Calculated properties

trigonal CMo₂N₂Nb (P3m1, #156); PBEsol (remark: doubtful: it includes the strain energy of another functional's geometry); formation energy: -0.64 eV atom⁻¹